Relaxed structures from a DFT study of these cases:
- the reaction Hf(hfac)2* + F* + Hhfac(g) → Hf(hfac)3* + HF(g) at a top Hf atom (originally bonded to 6 F) on HfF4(-111)
- the reaction Hf(hfac)3* + F* → Hf vacancy + HfF(hfac)3(g) at a top Hf atom (originally bonded to 6 F) on HfF4(-111)
- the reaction Hf* + 4 F* → Hf vacancy + HfF4(g) at a top Hf atom (originally bonded to 6 F) on HfF4(-111)
- the reaction Hf* + 4 F* + 3 Hhfac(g) → Hf vacancy + HfF(hfac)3(g) + 3 HF(g) at a top Hf atom (originally bonded to 6 F) on HfF4(-111)
- the etch reaction HfF4(s) + 3 Hhfac(g) → HfF(hfac)3(g) + 3 HF(g) of bulk HfF4 (C2/c)
- a top Hf atom (originally bonded to 6 F) carrying 2 hfac (the surface has 2 F fewer) on HfF4(-111)
- a top Hf atom (originally bonded to 6 F) carrying 3 hfac (the surface has 3 F fewer) on HfF4(-111)

They can include metastable forms and reference structures, such as a clean host or a free molecule. Learned potentials proposed many of the starting structures, and made any amorphous part.

A slab (C15F171H3Hf39O6), relaxed in r2SCAN+rVV10 with the first 69 atoms held:
234
Lattice="12.5099 0 0 -5.5877 14.193 0 0 0 35" pbc="T T F"
F 2.806 2.562 6
F 9.289 7.303 6.003
F 3.25 12.025 6.001
F 7.399 2.317 6.46
F 1.357 7.042 6.458
F 7.832 11.774 6.458
F 9.179 4.508 6.99
F 3.135 9.234 7.002
F -2.896 13.965 7
Hf 2.873 1.562 7.592
Hf 9.352 6.297 7.591
Hf 3.318 11.026 7.593
F 4.962 1.694 7.654
F -1.068 6.424 7.657
F 5.406 11.157 7.656
F 10.967 2.08 7.878
F 4.935 6.812 7.878
F -1.099 11.543 7.879
F 0.926 1.595 8.066
F 7.404 6.326 8.066
F 1.37 11.058 8.068
Hf 6.797 2.468 8.224
Hf 0.766 7.2 8.225
Hf 7.242 11.93 8.226
F 5.95 4.295 8.403
F -0.084 9.026 8.404
F 6.392 13.757 8.407
F 2.838 3.26 8.813
F 9.318 7.992 8.816
F 3.283 12.723 8.813
F 7.476 0.687 8.967
F 1.449 5.42 8.967
F 7.925 10.15 8.967
F 8.323 3.148 9.326
F 2.291 7.88 9.329
F -3.742 12.61 9.329
F 3.163 0.768 9.55
Hf 11.789 1.54 9.489
F 9.638 5.498 9.549
Hf 5.758 6.271 9.489
Hf -0.275 11.001 9.49
F 3.607 10.232 9.551
F 9.937 0.584 9.859
F 3.909 5.311 9.859
F -2.126 10.045 9.86
F 5.786 2.323 10.029
F 0.604 3.093 10.028
F -0.245 7.053 10.029
F 7.082 7.824 10.027
F 6.231 11.78 10.029
F 1.05 12.554 10.03
F 10.603 3.17 10.136
F 4.571 7.9 10.135
F -1.461 12.632 10.136
F 0.861 0.434 10.394
F 7.336 5.162 10.395
F 1.303 9.893 10.395
Hf 2.266 4.192 10.596
Hf 8.743 8.924 10.597
Hf 2.71 13.655 10.597
F 3.833 2.986 11.087
Hf 9.09 4.203 11.057
F -2.197 7.72 11.088
Hf 3.058 8.934 11.057
F 4.281 12.452 11.087
Hf -2.975 13.665 11.057
F 6.87 0.623 11.476
F 0.838 5.354 11.476
F 7.316 10.086 11.477
F 11.546 1.483 11.617
F 5.538 6.229 11.633
F -0.526 10.935 11.622
F 4.399 0.502 11.704
F -1.63 5.222 11.681
F 4.845 9.958 11.703
F 7.492 3.024 11.784
F 1.443 7.77 11.787
F -4.57 12.492 11.782
Hf 5.532 2.191 12.041
Hf -0.508 6.92 12.036
Hf 5.979 11.651 12.046
F 9.23 0.398 12.242
F 3.215 5.123 12.226
F -2.842 9.865 12.243
F 1.703 3.048 12.299
F 8.185 7.77 12.306
F 2.148 12.509 12.293
F 3.814 7.715 12.55
F 9.873 3.008 12.58
F 2.523 10.084 12.641
F -2.201 12.466 12.58
F 2.078 0.616 12.654
F 8.549 5.326 12.668
F 5.465 4.085 12.876
F -0.595 8.803 12.89
F 5.91 13.546 12.864
F 3.92 2.252 13.426
Hf 4.616 5.997 13.448
F -2.117 6.923 13.402
F 4.371 11.707 13.427
Hf 10.636 1.26 13.453
Hf -1.437 10.721 13.462
F 0.118 1.551 13.845
F 6.297 1.579 13.816
F 0.278 6.316 13.809
F 6.763 11.025 13.803
F 6.603 6.275 13.904
F 0.559 10.997 13.85
Hf 2.052 2.111 14.173
Hf 8.533 6.842 14.198
Hf 2.499 11.574 14.172
F 8.716 1.548 14.306
F 2.705 6.221 14.289
F -3.348 10.995 14.338
F 1.39 4.033 14.522
F 7.909 8.753 14.546
F 1.835 13.504 14.507
F 4.693 7.568 14.845
F 10.75 2.791 14.937
F -1.307 12.27 14.917
F 2.699 0.249 14.999
F 9.166 4.976 15.046
F 3.107 9.712 14.981
F 10.738 0.143 15.18
F 4.791 4.896 15.226
F -1.36 9.606 15.206
Hf 7.233 1.146 15.635
Hf 1.191 5.892 15.617
F 3.482 2.518 15.741
F -2.58 7.301 15.668
F 5.832 9.612 15.734
Hf 7.656 10.621 15.665
F 3.917 11.958 15.743
F 5.335 0.208 15.787
F -0.701 4.909 15.79
F 1.038 2.078 16.017
F 1.494 11.539 16.011
F 6.464 12.242 16.013
F 6.064 2.768 16.083
F 7.515 6.788 16.145
F -0.063 7.434 16.093
F 2.694 4.77 16.407
F 2.51 7.373 16.445
F 3.086 14.169 16.443
F 8.656 2.549 16.546
Hf 10.13 3.945 16.534
Hf 4.095 8.696 16.485
F -3.414 12.066 16.535
Hf -1.94 13.426 16.508
F -3.435 9.473 16.551
Hf 4.394 3.838 17.084
Hf -1.667 8.537 17.132
Hf 4.83 13.264 17.128
F 5.153 7.254 17.336
F 0.099 9.653 17.324
F 12.162 0.188 17.37
F -0.636 12.066 17.402
F 2.122 0.247 17.482
F 11.413 2.596 17.45
F 6.152 4.886 17.539
F 8.591 4.868 17.53
F 2.585 9.673 17.539
F 6.893 0.916 17.638
F 0.891 5.598 17.618
F 7.331 10.662 17.684
F 9.304 7.316 18.023
F 4.937 9.788 17.966
Hf 0.789 1.795 18.067
F 2.569 2.739 18.073
Hf 1.231 11.243 18.053
F 3.031 12.172 18.098
F 4.381 0.141 18.16
F -1.621 4.915 18.17
Hf 7.331 6.468 18.176
F 7.089 8.443 18.448
F 9.97 0.28 18.533
F 5.136 2.529 18.537
F 3.881 4.944 18.552
F -0.683 7.362 18.62
F -2.042 9.69 18.597
F 5.591 12.059 18.605
F 0.867 13.052 19.234
F 0.384 3.577 19.266
Hf -0.065 5.59 19.441
Hf 5.905 0.825 19.455
Hf 6.381 10.198 19.475
F 0.774 0.926 19.745
O 5.822 6.541 19.723
F 1.113 10.394 19.729
O 8.287 5.965 19.949
F -1.803 12.319 19.944
O -4.296 11.077 20.003
F 7.406 1.562 20.32
F 1.518 6.139 20.312
O 4.785 9.187 20.312
F 5.86 4.046 20.517
C 5.026 6.263 20.644
F 9.46 3.805 20.799
F 4.669 0.81 20.885
F -1.265 5.799 20.892
O 7.323 8.769 20.898
C -3.9 11.855 20.918
F 3.786 4.262 21.121
C 4.113 8.507 21.136
O 5.842 11.491 21.053
C -2.378 11.883 21.081
C 4.994 4.815 21.181
C 8.439 5.922 21.199
C 4.184 7.142 21.335
F -1.932 10.651 21.325
F 3.083 10.57 21.705
C 6.429 12.392 21.716
C -4.712 12.615 21.746
C 8.923 4.555 21.758
F 4.551 13.798 21.799
F 1.89 8.768 21.922
C 7.629 8.185 21.962
C 3.118 9.284 22.025
H 3.528 6.714 22.079
C 8.162 6.902 22.147
F -1.994 12.678 22.077
F 7.874 3.89 22.264
H -4.286 13.345 22.415
F 5.36 4.834 22.477
C 5.477 13.233 22.573
F 9.803 4.703 22.752
F 11.712 0.003 23.238
H 8.37 6.623 23.17
C 7.425 9.022 23.245
F 6.258 9.676 23.188
F 3.492 9.18 23.315
F 8.406 9.939 23.327
F 4.863 12.447 23.467
F 7.44 8.301 24.365

A slab (C15F171H3Hf39O6), relaxed in r2SCAN+rVV10 with the first 69 atoms held:
234
Lattice="12.5099 0 0 -5.5877 14.193 0 0 0 35" pbc="T T F"
F 2.806 2.562 6
F 9.289 7.303 6.003
F 3.25 12.025 6.001
F 7.399 2.317 6.46
F 1.357 7.042 6.458
F 7.832 11.774 6.458
F 9.179 4.508 6.99
F 3.135 9.234 7.002
F -2.896 13.965 7
Hf 2.873 1.562 7.592
Hf 9.352 6.297 7.591
Hf 3.318 11.026 7.593
F 4.962 1.694 7.654
F -1.068 6.424 7.657
F 5.406 11.157 7.656
F 10.967 2.08 7.878
F 4.935 6.812 7.878
F -1.099 11.543 7.879
F 0.926 1.595 8.066
F 7.404 6.326 8.066
F 1.37 11.058 8.068
Hf 6.797 2.468 8.224
Hf 0.766 7.2 8.225
Hf 7.242 11.93 8.226
F 5.95 4.295 8.403
F -0.084 9.026 8.404
F 6.392 13.757 8.407
F 2.838 3.26 8.813
F 9.318 7.992 8.816
F 3.283 12.723 8.813
F 7.476 0.687 8.967
F 1.449 5.42 8.967
F 7.925 10.15 8.967
F 8.323 3.148 9.326
F 2.291 7.88 9.329
F -3.742 12.61 9.329
F 3.163 0.768 9.55
Hf 11.789 1.54 9.489
F 9.638 5.498 9.549
Hf 5.758 6.271 9.489
Hf -0.275 11.001 9.49
F 3.607 10.232 9.551
F 9.937 0.584 9.859
F 3.909 5.311 9.859
F -2.126 10.045 9.86
F 5.786 2.323 10.029
F 0.604 3.093 10.028
F -0.245 7.053 10.029
F 7.082 7.824 10.027
F 6.231 11.78 10.029
F 1.05 12.554 10.03
F 10.603 3.17 10.136
F 4.571 7.9 10.135
F -1.461 12.632 10.136
F 0.861 0.434 10.394
F 7.336 5.162 10.395
F 1.303 9.893 10.395
Hf 2.266 4.192 10.596
Hf 8.743 8.924 10.597
Hf 2.71 13.655 10.597
F 3.833 2.986 11.087
Hf 9.09 4.203 11.057
F -2.197 7.72 11.088
Hf 3.058 8.934 11.057
F 4.281 12.452 11.087
Hf -2.975 13.665 11.057
F 6.87 0.623 11.476
F 0.838 5.354 11.476
F 7.316 10.086 11.477
F 11.543 1.484 11.618
F 5.516 6.209 11.625
F -0.532 10.935 11.622
F 4.401 0.499 11.703
F -1.628 5.226 11.687
F 4.842 9.958 11.699
F 7.486 3.03 11.787
F 1.451 7.765 11.786
F -4.573 12.493 11.784
Hf 5.53 2.19 12.041
Hf -0.499 6.922 12.038
Hf 5.979 11.65 12.05
F 9.225 0.401 12.242
F 3.204 5.122 12.238
F 1.703 3.043 12.295
F 8.178 7.756 12.27
F -2.847 9.858 12.253
F 2.148 12.503 12.294
F 9.866 3.009 12.58
F 3.825 7.718 12.568
F -2.205 12.464 12.577
F 2.075 0.614 12.654
F 8.556 5.334 12.654
F 2.521 10.066 12.659
F 5.455 4.079 12.892
F -0.589 8.807 12.889
F 5.903 13.547 12.869
F 3.917 2.241 13.423
F -2.105 6.941 13.404
F 4.365 11.7 13.419
Hf 10.628 1.265 13.452
Hf 4.608 5.986 13.461
Hf -1.444 10.726 13.462
F 0.112 1.555 13.85
F 6.292 1.592 13.824
F 0.282 6.319 13.816
F 0.553 10.988 13.849
F 6.752 11.019 13.809
F 6.602 6.274 13.853
Hf 8.536 6.858 14.15
Hf 2.052 2.11 14.176
Hf 2.496 11.568 14.175
F 8.704 1.543 14.315
F 2.7 6.229 14.315
F -3.351 11.013 14.35
F 1.383 4.035 14.512
F 7.948 8.777 14.478
F 1.812 13.491 14.515
F 10.733 2.799 14.931
F 4.709 7.532 14.895
F -1.306 12.273 14.908
F 2.684 0.24 14.999
F 9.142 4.976 15.021
F 3.171 9.706 15.005
F 10.726 0.155 15.179
F -1.381 9.597 15.212
F 4.771 4.893 15.252
Hf 7.209 1.151 15.646
Hf 1.187 5.874 15.636
F 3.479 2.511 15.74
F -2.58 7.257 15.684
Hf 7.648 10.631 15.684
F 3.906 11.989 15.719
F 5.32 0.214 15.785
F -0.716 4.916 15.782
F 5.86 9.576 15.756
F 1.04 2.091 16.018
F 7.497 6.85 16.013
F 1.494 11.492 16.006
F 6.464 12.256 15.999
F 6.042 2.764 16.13
F -0.041 7.44 16.099
F 2.657 4.723 16.431
F 3.06 14.185 16.438
Hf 10.102 3.959 16.517
F 2.558 7.324 16.509
Hf 4.103 8.676 16.519
F -3.485 9.415 16.541
Hf -1.946 13.421 16.509
F 8.63 2.569 16.554
F -3.398 12.039 16.56
Hf 4.37 3.816 17.144
Hf -1.671 8.528 17.105
Hf 4.812 13.296 17.106
F 12.154 0.203 17.348
F 0.09 9.632 17.334
F 11.41 2.615 17.43
F 5.281 7.236 17.383
F -0.631 12.062 17.377
F 2.106 0.233 17.476
F 8.557 4.94 17.496
F 2.589 9.665 17.521
F 6.122 4.903 17.575
F 0.85 5.6 17.637
F 6.867 0.913 17.656
F 7.316 10.679 17.703
Hf 7.276 6.575 18.007
F 9.214 7.319 18.043
F 4.949 9.714 17.996
Hf 0.779 1.794 18.059
F 2.601 2.692 18.088
Hf 1.233 11.23 18.057
F 3.014 12.181 18.063
F 4.367 0.136 18.161
F -1.667 4.909 18.155
F 9.956 0.32 18.502
F -2.076 9.698 18.533
F 5.54 12.072 18.542
F 3.851 4.944 18.568
F -0.791 7.327 18.631
F 7.036 8.479 18.614
F 5.169 2.556 18.661
F 0.408 3.579 19.239
F 0.864 13.019 19.205
Hf 5.892 0.782 19.485
Hf -0.131 5.564 19.461
Hf 6.329 10.325 19.555
F 0.72 0.913 19.728
F 1.167 10.336 19.716
O 7.417 6.166 19.949
F -1.446 11.851 19.986
O -4.173 10.788 20.077
O 4.725 7.13 20.306
F 7.403 1.372 20.434
F 1.369 6.283 20.352
O 4.557 9.936 20.406
F 8.632 3.929 20.667
F 4.624 0.588 20.875
F -1.386 5.461 20.874
C -3.596 11.563 20.898
O 6.152 11.928 20.956
O 6.885 8.889 21.084
C -2.087 11.343 21.061
F 2.979 11.917 21.132
C 7.585 5.969 21.197
F -1.797 10.052 21.166
C 3.983 7.228 21.271
C 3.711 9.669 21.337
F 6.586 3.878 21.389
F 3.724 4.848 21.365
C 7.778 4.484 21.527
F 10.801 0.132 21.645
C -4.194 12.582 21.618
C 6.934 12.712 21.557
C 3.384 8.427 21.791
C 3.095 10.906 22
C 3.741 5.944 22.112
C 7.233 8.266 22.099
F -1.611 11.969 22.14
C 7.555 6.896 22.212
H -3.602 13.259 22.212
C 6.24 13.841 22.332
F 1.893 10.656 22.527
F 0.164 0.646 22.609
H 2.657 8.347 22.585
F 8.216 4.277 22.766
F 2.617 5.982 22.841
F 4.773 5.826 22.99
F 3.896 11.325 22.999
H 7.756 6.526 23.206
C 7.357 9.12 23.38
F 8.581 9.683 23.394
F 6.453 10.099 23.378
F 5.785 13.354 23.499
F 7.215 8.408 24.497

A slab (C15F171H3Hf39O6), relaxed in r2SCAN+rVV10 with the first 69 atoms held:
234
Lattice="12.5099 0 0 -5.5877 14.193 0 0 0 35" pbc="T T F"
F 2.806 2.562 6
F 9.289 7.303 6.003
F 3.25 12.025 6.001
F 7.399 2.317 6.46
F 1.357 7.042 6.458
F 7.832 11.774 6.458
F 9.179 4.508 6.99
F 3.135 9.234 7.002
F -2.896 13.965 7
Hf 2.873 1.562 7.592
Hf 9.352 6.297 7.591
Hf 3.318 11.026 7.593
F 4.962 1.694 7.654
F -1.068 6.424 7.657
F 5.406 11.157 7.656
F 10.967 2.08 7.878
F 4.935 6.812 7.878
F -1.099 11.543 7.879
F 0.926 1.595 8.066
F 7.404 6.326 8.066
F 1.37 11.058 8.068
Hf 6.797 2.468 8.224
Hf 0.766 7.2 8.225
Hf 7.242 11.93 8.226
F 5.95 4.295 8.403
F -0.084 9.026 8.404
F 6.392 13.757 8.407
F 2.838 3.26 8.813
F 9.318 7.992 8.816
F 3.283 12.723 8.813
F 7.476 0.687 8.967
F 1.449 5.42 8.967
F 7.925 10.15 8.967
F 8.323 3.148 9.326
F 2.291 7.88 9.329
F -3.742 12.61 9.329
F 3.163 0.768 9.55
Hf 11.789 1.54 9.489
F 9.638 5.498 9.549
Hf 5.758 6.271 9.489
Hf -0.275 11.001 9.49
F 3.607 10.232 9.551
F 9.937 0.584 9.859
F 3.909 5.311 9.859
F -2.126 10.045 9.86
F 5.786 2.323 10.029
F 0.604 3.093 10.028
F -0.245 7.053 10.029
F 7.082 7.824 10.027
F 6.231 11.78 10.029
F 1.05 12.554 10.03
F 10.603 3.17 10.136
F 4.571 7.9 10.135
F -1.461 12.632 10.136
F 0.861 0.434 10.394
F 7.336 5.162 10.395
F 1.303 9.893 10.395
Hf 2.266 4.192 10.596
Hf 8.743 8.924 10.597
Hf 2.71 13.655 10.597
F 3.833 2.986 11.087
Hf 9.09 4.203 11.057
F -2.197 7.72 11.088
Hf 3.058 8.934 11.057
F 4.281 12.452 11.087
Hf -2.975 13.665 11.057
F 6.87 0.623 11.476
F 0.838 5.354 11.476
F 7.316 10.086 11.477
F 11.56 1.511 11.609
F 5.508 6.219 11.616
F -0.545 10.928 11.611
F 4.405 0.501 11.701
F -1.627 5.231 11.691
F 4.83 9.964 11.707
F 7.5 3.023 11.783
F 1.459 7.762 11.785
F -4.555 12.475 11.784
Hf 5.534 2.192 12.039
Hf -0.499 6.925 12.041
Hf 5.989 11.642 12.056
F 9.237 0.419 12.212
F 3.198 5.133 12.246
F -2.842 9.862 12.238
F 1.705 3.05 12.295
F 8.176 7.802 12.309
F 2.156 12.553 12.355
F 2.085 0.628 12.64
F 9.874 3.024 12.591
F 8.553 5.357 12.64
F 3.829 7.74 12.574
F -2.202 12.47 12.59
F 2.504 10.073 12.662
F 5.929 13.552 12.79
F 5.465 4.083 12.853
F -0.574 8.815 12.881
Hf 10.646 1.258 13.427
F 3.935 2.237 13.436
F -2.104 6.961 13.406
F 4.374 11.715 13.439
Hf 4.605 6.004 13.457
Hf -1.454 10.722 13.468
F 0.124 1.56 13.839
F 6.338 1.589 13.811
F 0.285 6.332 13.82
F 6.594 6.286 13.828
F 6.735 11.003 13.834
F 0.536 11.091 13.804
Hf 2.056 2.125 14.167
Hf 8.532 6.864 14.161
Hf 2.503 11.535 14.18
F 8.738 1.5 14.298
F 2.701 6.284 14.332
F -3.366 10.934 14.347
F 1.45 4.069 14.507
F 7.834 8.758 14.583
F 1.923 13.492 14.698
F 4.718 7.549 14.912
F -1.377 12.25 14.939
F 2.609 0.248 14.999
F 10.735 2.745 14.952
F 9.211 4.995 14.979
F 3.196 9.713 15.012
F 10.764 0.053 15.064
F 4.738 4.844 15.174
F -1.306 9.6 15.207
Hf 7.24 1.148 15.63
Hf 1.19 5.889 15.644
F 5.214 0.227 15.662
F 3.432 2.52 15.746
F -0.674 4.877 15.747
F -2.583 7.301 15.684
Hf 7.644 10.611 15.73
F 3.884 12.049 15.746
F 5.748 9.685 15.878
F 0.993 2.168 16.005
F 7.525 6.741 15.986
F 1.464 11.426 15.971
F 6.499 12.279 15.995
F 5.978 2.65 16.137
F -0.059 7.431 16.12
F 8.505 2.696 16.452
Hf 10.116 3.971 16.491
F 2.692 4.788 16.466
F 2.524 7.372 16.538
F -3.381 9.484 16.519
F -3.479 12.084 16.511
Hf -1.977 13.455 16.504
F 8.948 0.34 16.621
Hf 4.103 8.656 16.574
Hf 4.387 3.823 17.113
Hf -1.663 8.539 17.142
Hf 4.871 13.27 17.06
F 12.084 0.275 17.285
F 6.154 4.839 17.346
F 5.284 7.156 17.332
F 0.105 9.636 17.362
F -0.615 12.124 17.359
F 2.073 0.303 17.452
F 6.798 0.505 17.482
F 11.353 2.618 17.45
F 8.617 4.915 17.505
F 2.64 9.795 17.494
F 0.863 5.619 17.648
F 7.307 10.395 17.743
Hf 0.773 1.862 18.032
Hf 7.283 6.483 18.017
F 9.201 7.34 18.049
Hf 1.204 11.274 18.035
F 2.878 12.383 18.002
F 4.375 0.255 18.128
F 2.609 2.724 18.105
F -1.615 4.963 18.08
F 5.454 11.779 18.179
F 4.846 9.383 18.3
F 5.231 2.561 18.606
F 3.979 4.931 18.596
F -2.048 9.724 18.579
F -0.779 7.352 18.665
F 6.958 8.254 18.83
F -2.662 12.427 18.974
O 4.642 14.112 19.01
F 0.427 3.601 19.205
F 0.731 12.988 19.33
Hf 5.952 0.807 19.397
Hf -0.14 5.58 19.478
F 0.58 0.917 19.652
F 7.672 1.531 19.697
F 7.184 5.681 19.728
Hf 6.216 10.276 19.671
F 1.228 10.404 19.702
O 7.49 11.962 19.804
F 10.414 2.304 20.034
O 4.273 11.064 20.184
C 4.308 14.169 20.223
C -2.849 12.797 20.258
F -2.705 14.123 20.344
F 1.334 6.238 20.438
O 8.005 9.576 20.639
C -4.225 12.318 20.726
F -1.406 5.281 20.843
O 5.42 8.664 20.808
C 10.207 1.328 20.924
F -2.069 8.186 20.927
C 3.686 11.825 20.986
F -1.874 12.238 20.976
F 4.274 6.246 21.122
C 3.743 13.218 21.074
F 5.273 0.855 21.151
C 8.201 8.665 21.493
F 11.332 1.173 21.643
C 5.935 7.836 21.605
F 9.253 1.715 21.77
O 6.115 10.959 21.841
F 2.778 9.837 21.934
C 7.263 7.792 22.022
C -2.847 8.555 21.951
H 3.337 13.627 21.992
C 4.938 6.796 22.135
C 2.848 11.145 22.101
F 1.607 11.656 22.144
C -4.452 12.272 22.084
F -2.419 9.746 22.39
C 6.906 11.63 22.543
H 7.575 7.031 22.717
F 5.548 5.823 22.823
H -3.736 12.687 22.776
F -2.689 7.668 22.936
F 4.06 7.394 22.95
F 3.418 11.391 23.297
C 6.548 11.729 24.034
F 5.715 12.765 24.222
F 5.953 10.62 24.461
F 7.64 11.938 24.782

A slab (C15F171H3Hf39O6), relaxed in r2SCAN+rVV10 with the first 69 atoms held:
234
Lattice="12.5099 0 0 -5.5877 14.193 0 0 0 35" pbc="T T F"
F 2.806 2.562 6
F 9.289 7.303 6.003
F 3.25 12.025 6.001
F 7.399 2.317 6.46
F 1.357 7.042 6.458
F 7.832 11.774 6.458
F 9.179 4.508 6.99
F 3.135 9.234 7.002
F -2.896 13.965 7
Hf 2.873 1.562 7.592
Hf 9.352 6.297 7.591
Hf 3.318 11.026 7.593
F 4.962 1.694 7.654
F -1.068 6.424 7.657
F 5.406 11.157 7.656
F 10.967 2.08 7.878
F 4.935 6.812 7.878
F -1.099 11.543 7.879
F 0.926 1.595 8.066
F 7.404 6.326 8.066
F 1.37 11.058 8.068
Hf 6.797 2.468 8.224
Hf 0.766 7.2 8.225
Hf 7.242 11.93 8.226
F 5.95 4.295 8.403
F -0.084 9.026 8.404
F 6.392 13.757 8.407
F 2.838 3.26 8.813
F 9.318 7.992 8.816
F 3.283 12.723 8.813
F 7.476 0.687 8.967
F 1.449 5.42 8.967
F 7.925 10.15 8.967
F 8.323 3.148 9.326
F 2.291 7.88 9.329
F -3.742 12.61 9.329
F 3.163 0.768 9.55
Hf 11.789 1.54 9.489
F 9.638 5.498 9.549
Hf 5.758 6.271 9.489
Hf -0.275 11.001 9.49
F 3.607 10.232 9.551
F 9.937 0.584 9.859
F 3.909 5.311 9.859
F -2.126 10.045 9.86
F 5.786 2.323 10.029
F 0.604 3.093 10.028
F -0.245 7.053 10.029
F 7.082 7.824 10.027
F 6.231 11.78 10.029
F 1.05 12.554 10.03
F 10.603 3.17 10.136
F 4.571 7.9 10.135
F -1.461 12.632 10.136
F 0.861 0.434 10.394
F 7.336 5.162 10.395
F 1.303 9.893 10.395
Hf 2.266 4.192 10.596
Hf 8.743 8.924 10.597
Hf 2.71 13.655 10.597
F 3.833 2.986 11.087
Hf 9.09 4.203 11.057
F -2.197 7.72 11.088
Hf 3.058 8.934 11.057
F 4.281 12.452 11.087
Hf -2.975 13.665 11.057
F 6.87 0.623 11.476
F 0.838 5.354 11.476
F 7.316 10.086 11.477
F 11.546 1.485 11.607
F 5.522 6.225 11.632
F -0.526 10.911 11.616
F 4.402 0.502 11.697
F -1.623 5.222 11.678
F 4.83 9.96 11.689
F 7.491 3.026 11.786
F 1.434 7.778 11.792
F -4.559 12.47 11.797
Hf 5.536 2.193 12.048
Hf -0.505 6.917 12.044
Hf 5.97 11.648 12.035
F 9.235 0.396 12.228
F 3.206 5.136 12.248
F -2.836 9.856 12.246
F 1.702 3.055 12.298
F 8.185 7.782 12.304
F 2.148 12.515 12.321
F 2.082 0.617 12.645
F 9.867 3.012 12.578
F 3.82 7.73 12.564
F -2.177 12.462 12.561
F 8.542 5.337 12.652
F 2.518 10.054 12.677
F 5.937 13.536 12.829
F 5.46 4.087 12.879
F -0.608 8.802 12.953
Hf 10.636 1.256 13.439
F 3.926 2.239 13.424
F -2.107 6.909 13.398
F 4.365 11.724 13.406
Hf 4.613 6.014 13.47
Hf -1.432 10.729 13.452
F 0.123 1.57 13.823
F 6.302 1.567 13.825
F 0.296 6.322 13.817
F 6.642 10.85 13.784
F 0.543 11.006 13.838
F 6.6 6.294 13.876
Hf 2.056 2.125 14.17
Hf 8.533 6.85 14.181
F -3.408 11.066 14.247
Hf 2.511 11.542 14.194
F 8.714 1.515 14.299
F 2.722 6.289 14.337
F 1.475 4.075 14.528
F 7.895 8.785 14.534
F 1.841 13.476 14.603
F 10.747 2.768 14.923
F 4.742 7.613 14.898
F -1.349 12.277 14.891
F 2.675 0.254 14.991
F 9.274 5.026 14.985
F 3.271 9.728 15.032
F 10.774 0.111 15.107
F 4.785 4.895 15.222
F -1.498 9.7 15.286
Hf 1.197 5.906 15.647
F -2.614 7.455 15.622
Hf 7.675 10.64 15.565
Hf 7.233 1.127 15.657
F 3.464 2.549 15.728
F 3.893 12.035 15.697
F 5.288 0.204 15.792
F -0.65 4.864 15.778
F 6.621 12.286 15.865
F 1.01 2.141 15.994
F 1.469 11.432 15.986
F 6.032 2.726 16.118
F 7.554 6.782 16.076
F -0.105 7.425 16.104
F 5.914 9.675 16.145
F 8.783 0.127 16.5
F 8.605 2.599 16.502
Hf 10.137 3.941 16.499
F 2.729 4.83 16.483
F 2.527 7.397 16.517
Hf -1.969 13.41 16.505
Hf 4.132 8.653 16.61
F -3.442 11.999 16.55
F -3.708 9.522 16.748
Hf 4.397 3.818 17.12
Hf 4.884 13.249 17.086
Hf -1.712 8.57 17.166
F 12.166 0.22 17.296
F 5.253 7.138 17.309
F 2.091 0.26 17.42
F 8.602 4.895 17.391
F 0.105 9.59 17.355
F -0.669 12.027 17.354
F 11.358 2.576 17.46
F 6.16 4.858 17.523
F 2.644 9.755 17.501
F 6.854 0.795 17.643
F 0.868 5.63 17.631
Hf 0.784 1.814 18.034
F 9.298 7.357 17.978
F 5.563 11.708 18.014
F 2.906 12.259 18.029
F 2.595 2.712 18.051
F -1.638 4.938 18.126
Hf 7.346 6.462 18.139
Hf 1.208 11.229 18.06
F 4.317 0.078 18.181
F 5.113 2.448 18.547
F 4.74 9.21 18.499
F 7.075 8.422 18.638
F -2.067 9.801 18.565
F 3.951 4.846 18.674
F -0.777 7.367 18.672
F 4.538 14.176 18.722
F 0.435 3.6 19.152
F 0.718 12.963 19.262
F -3.176 12.496 19.389
Hf 5.851 0.748 19.477
Hf -0.131 5.573 19.452
F 0.723 0.951 19.71
F 8.212 5.85 19.701
F 1.184 10.353 19.721
O 5.727 6.779 19.948
F 6.426 4.123 19.978
O 7.34 10.561 20.135
F 1.451 6.239 20.254
Hf 5.851 9.106 20.272
F 7.352 1.453 20.368
O 4.749 10.96 20.5
C 7.458 11.741 20.603
C -3.602 12.231 20.643
C 5.196 6.002 20.823
F 2.871 12.856 20.777
F 4.618 0.639 20.899
F -2.294 7.691 20.931
O 3.898 8.54 20.937
C 5.112 12.076 20.939
F -1.127 5.119 20.982
C 6.43 12.54 21.049
C 5.821 4.615 21.053
O 7.574 8.146 21.14
F -2.808 11.28 21.145
F 4.905 3.718 21.444
F -3.459 13.328 21.375
H 6.63 13.532 21.42
C 3.981 12.951 21.504
F 9.916 0.037 21.609
C 3.522 7.556 21.621
C 4.16 6.319 21.68
F 1.354 8.496 21.87
F 6.727 4.733 22.032
C -2.87 7.629 22.136
C 8.311 8.394 22.128
H 3.771 5.554 22.331
F 9.405 6.355 22.447
O 5.8 9.574 22.378
C 2.301 7.83 22.516
F 3.701 12.492 22.74
F 1.779 6.709 23.023
F -2.013 8.134 23.031
C 7.979 9.202 23.212
C 6.681 9.682 23.28
F 2.724 8.588 23.545
H 8.67 9.347 24.025
F 6.043 11.715 24.271
C 6.198 10.41 24.541
F 5.027 9.921 24.944
F 7.074 10.299 25.547
